Computed values

Crystal & Symmetry & System & Functional & Remark & Result \\
\hline
amorphous InZnO_x (In/Zn = 5/1) & - & In atom (bonded to 6 O; to 5 O without the defect; 2.86 Å from the defect) at interstitial H (charge -1; as a hydroxyl; nearest metals In at 2.5 Å, In at 2.5 Å, In at 2.6 Å, In at 2.9 Å and In at 2.9 Å) & HSE06 on r2SCAN geometries & such values missed their lab check, which had only other elements; a learned potential made the glass; the structure isn't a minimum in HSE06; it may ionize in a larger cell; metals trap two of the electrons, and in HSE06 such forms are almost never as stable as charge +1; includes a lasting rearrangement of the glass & C_Q(¹¹⁵In) -179 MHz \\
Ta2N & P-31m & Y on Ta's site & RPBE on r2SCAN geometries & not checked against measurements & Y impurity formation energy, referenced to bulk Y and bulk Ta 0.50 eV \\
RuAl (ruthenium aluminide) & Pm3̄m & aluminum-site potassium (K_Al) & RPBE on r2SCAN geometries & not checked against measurements & K impurity formation energy, referenced to bulk K and bulk Al 8.02 eV \\
gaseous SbH2Me & - & name: dihydrido(methyl)antimony & binary-encounter-Bethe (BEB) theory on Hartree-Fock orbitals with an ωB97M-V threshold & this method missed its lab check & peak value of the total electron ionisation cross-section Q_ion 8.57 Å² \\
CdSe & P63mc & wurtzite structure, in tension along [0001], other stresses relaxed & GGA-PBEsol & not checked against measurements & critical engineering strain εc at peak tensile stress 16.8 % \\
NbAs (niobium arsenide) & I4₁md & free-standing 0.69 nm thick (100) film, slab of 4 atomic layers, ordered F adlayer (2.4 atoms/nm²) on the top surface, 300 K, transport along [001] & r²SCAN & not checked against measurements; a slightly lower magnetic state may exist & G_ball/W (ΔEF = -0.2 eV) 0.914 G₀/nm; G_ball/W (ΔEF = -0.1 eV) 1.54 G₀/nm; G_ball/W (ΔEF = +0.1 eV) 1.70 G₀/nm; G_ball/W (ΔEF = +0.2 eV) 1.56 G₀/nm \\
TiO₂ (titanium dioxide) & P4₂/mnm & (111) facet, rutile-type, 15.3 Å slab, stepped cut in a 5.46 × 10.69 Å cell at 102°, Ti atom 0.75 Å below the outermost atom & r²SCAN & may depend on the slab's thickness; the clean faces are a reconstruction, which may need heat to form & QTAIM atomic charge 2.29 e; nearest Ti–O separation 1.79 Å \\
amorphous In-Ga-Zn oxide (In:Ga:Zn = 3:2:1) & - & O atom (bonded to 2 In and 1 Ga; 3.04 Å from the defect) at an O vacancy holding one H (charge +1; as H on metal; the missing O was bonded to 1 Ga and 3 Zn; nearest metals Ga at 1.8 Å, Zn at 2.1 Å, Zn at 2.4 Å, Zn at 2.5 Å and In at 3.2 Å) & LAK on r2SCAN geometries & such values missed their lab check; a learned potential made the glass & ¹⁷O quadrupole coupling constant (C_Q) 4.84 MHz \\
hydroxylated (1̄11) surface of monoclinic ZrO₂ with 4.5 bridging OH groups per nm² & - & band of the Hf-Cl stretch of Cl bonded to Hf (mixed with the Hf-O stretch of O bonded to Hf and three Zr; one mode per cell) at the reacting site after the step O-H* + O-HfCl3* → (O)2HfCl2* + HCl (earlier: HfCl4 binds at O-H and loses Cl as HCl), A_cell = 1.3 nm² & GGA-PBEsol & not checked against measurements; the product may have lower forms; less sure, as it couples to atoms that were held & integrated IR absorption intensity per cell, polarised along the surface normal 51 km/mol \\
monoclinic hafnium oxide & P2₁/c & interstitial tungsten (Wᵢ), dopant-favourable growth limit, μ_W − μ_W(elemental) = 0 eV & r2SCAN with HSE06 band edges & a lower state may be missing; not checked against measurements & defect formation energy ΔHD,q (q = -1, EF = EV) 12.59 eV; defect formation energy ΔHD,q (q = -2, EF = EV) 17.60 eV \\
the aqueous cleavage of the Ti-N bond of Ti(OOH)(OH)2-NHTi(OH)3 (a cluster model of titanium nitride in peroxide) by HCl & - & 3 further explicit waters, etchant at 1 mol/L, its parts already together, a path on which the metal first binds the new group & PBE0-D3(BJ)/SMD//B3LYP-D4 & this method missed its lab check; the change with temperature is unreliable; rough, as its top isn't a saddle; the metal has fewer neighbors than in many solids, so may react far more easily than its film; the metal may hold too few waters; ωB97M-V's barriers on metals are below measured ones; forms with a further bridge, which can be much lower, were left out & base-10 logarithm of the per-bond Eyring rate in s⁻¹ at 80 °C and a pre-associated etchant concentration of 1 mol L⁻¹ 3.8 \\
the reaction CH3CH2I* → CH2CH2I* + H* on Mo(110) precovered with 2.3 (Cp) per nm² & - & 1.75 nm² cell & harmonic transition-state theory on RPBE//rev-vdW-DF2 & the saddle is mainly another motion than the bond's breaking; further bonds break past the saddle & log10 of the rate constant of the forward reaction in s⁻¹ at 200 °C 10.4; log10 of the rate constant of the forward reaction in s⁻¹ at 300 °C 10.8; log10 of the rate constant of the forward reaction in s⁻¹ at 400 °C 11.0 \\